First-principles data

formula, system, functional, remark, harmonic wavenumber of the lowest mode in the band [cm⁻¹], harmonic vibrational frequency of the band's highest mode [cm⁻¹], harmonic frequency (E ⊥ surface) [cm⁻¹], harmonic wavenumber for an electric field parallel to the surface [cm⁻¹]
"SiO₂(101) (α-cristobalite, 4.9 single silanols/nm²)", "band of the bend of OH bonded to Si (mixed with the motion of the slab's own bonds; Si-O stretch of OH bonded to Si; the higher in wavenumber of 2 such; 5 modes per cell) at the reacting site before the step O-H* + MoOCl4 → O-MoOCl3* + HCl, 1.6 nm² surface cell", r2SCAN+rVV10, such values missed their lab check in r2SCAN+rVV10, 946, 981, 953, 969